Computed values

amorphous InGaZnO4, O atom (bonded to 1 In and 3 Ga at 1.89 to 2.36 Å), quenched structure 6, no defects / LAK on r2SCAN geometries (remark: such values missed their lab check; a learned potential made the glass) / ¹⁷O quadrupolar coupling constant C_Q: -3.18 MHz